Calculated properties

At the DD-r²SCAN level, a vacancy of Hf in HfO2 [Pca21] (net spin 1 μB at charge -3 and 0 μB at charge -4, in a metastable form at charge -4) (remark: one charge is never the lowest (negative U); such values missed their lab check) shows a Franck–Condon energy E<sub>FC</sub> in final charge state -3, from the ground-state geometry of initial charge state -4 of 1.55 eV, a mean number of phonons emitted (Huang–Rhys factor) on relaxing in charge state -3 from the charge -4 geometry of 47, an effective vibrational energy ħΩ of the charge -3 state along the -3/-4 configuration coordinate of 29 meV, a Franck–Condon energy E<sub>FC</sub> in final charge state -4, from the ground-state geometry of initial charge state -3 of 1.72 eV, a mean number of phonons emitted (Huang–Rhys factor) on relaxing in charge state -4 from the charge -3 geometry of 50 and an effective vibrational energy ħΩ of the charge -4 state along the -3/-4 configuration coordinate of 31 meV.